[DFT-r2SCAN] Ge2PbC3 (P3m1, trigonal), neutral V_Ge (site 2 of 2), 24-atom host supercell: mean outward relaxation of the nearest neighbours around the defect = 0.110 Å, maximum host-atom displacement Δr_max = 0.295 Å
[DFT-PBE] germanium diselenide (I-42d, tetragonal), neutral V_Se, 24-atom host supercell: mean outward relaxation of the nearest neighbours around the defect = -0.402 Å, maximum host-atom displacement Δr_max = 0.580 Å
[DFT-PBEsol] As2FeAlO6 (R3m, rhombohedral), neutral As_Fe, 40-atom host supercell: mean outward relaxation of the nearest neighbours around the defect = 0.043 Å, maximum host-atom displacement Δr_max = 0.099 Å
[DFT-PBEsol] Ta2F (Fmmm), neutral Ta vacancy, 36-atom cell: mean outward relaxation of the nearest neighbours around the defect = 0.122 Å, maximum host-atom displacement Δr_max = 0.371 Å
[DFT-r2SCAN] schafarzikite-type zinc antimonite, neutral V_O (next to 1 Sb and 2 Zn), 28-atom host supercell: mean outward relaxation of the nearest neighbours around the defect = -0.100 Å, maximum host-atom displacement Δr_max = 0.299 Å
[PBE+D3(BJ)] ordered Sb2Se1.5Te1.5 (Pm, monoclinic), neutral Te_Se (site 1 of 6), 40-atom host supercell (remark: doubtful: the result may have an error that comes from the set-up or the analysis): mean outward relaxation of the nearest neighbours around the defect = 0.019 Å
[DFT-PBEsol] ordered Al0.5Ga0.5BP2 (P3m1, trigonal), neutral B_P (site 2 of 4), 32-atom host supercell (remark: doubtful: the result may have an error that comes from the set-up or the analysis): mean outward relaxation of the nearest neighbours around the defect = -0.145 Å
[DFT-r2SCAN] IrPt3Si4 (Pm, monoclinic), neutral Si_Pt (site 3 of 3), 32-atom host supercell: mean outward relaxation of the nearest neighbours around the defect = 0.001 Å, maximum host-atom displacement Δr_max = 0.118 Å
[DFT-PBE] TiSiC2 (P6_3mc, hexagonal), neutral V_C (next to 1 Si and 3 Ti), 32-atom host supercell: mean outward relaxation of the nearest neighbours around the defect = -0.120 Å, maximum host-atom displacement Δr_max = 0.171 Å
[rev-vdW-DF2] ordered W0.5Mo0.5Se2 (P-6m2, hexagonal), neutral V_Se (next to 3 Mo), 24-atom host supercell: mean outward relaxation of the nearest neighbours around the defect = -0.045 Å, maximum host-atom displacement Δr_max = 0.054 Å
[DFT-r2SCAN] ordered W0.25Mo0.75N (P-6m2, hexagonal), neutral V_Mo (site 2 of 2), 32-atom host supercell: mean outward relaxation of the nearest neighbours around the defect = 0.000 Å, maximum host-atom displacement Δr_max = 0.103 Å
[DFT-r2SCAN] ZrPtSi2 (Pmc21), neutral Pt vacancy, 32-atom cell: mean outward relaxation of the nearest neighbours around the defect = -0.029 Å, maximum host-atom displacement Δr_max = 0.166 Å
[DFT-PBE] ordered AlP0.5As0.5 (R-3m, rhombohedral), neutral P_Al, 52-atom host supercell: mean outward relaxation of the nearest neighbours around the defect = -0.008 Å, maximum host-atom displacement Δr_max = 0.108 Å
[DFT-r2SCAN] GaAl2As2Sb (P3m1, trigonal), neutral Ga_Al (next to 1 As and 3 Sb), 24-atom host supercell: mean outward relaxation of the nearest neighbours around the defect = -0.006 Å, maximum host-atom displacement Δr_max = 0.022 Å
[DFT-PBEsol] beta1-trinickel silicide, neutral Si_Ni, 32-atom host supercell: mean outward relaxation of the nearest neighbours around the defect = 0.000 Å, maximum host-atom displacement Δr_max = 0.125 Å
[DFT-PBEsol] Li2SbNbO6 (R3, rhombohedral), neutral V_Nb, 40-atom host supercell: mean outward relaxation of the nearest neighbours around the defect = 0.145 Å, maximum host-atom displacement Δr_max = 0.399 Å